At the r2SCAN level, Ba₂Sn₃Ge₂ (C2/m) shows a states at the Fermi level of 0.30 per eV per atom.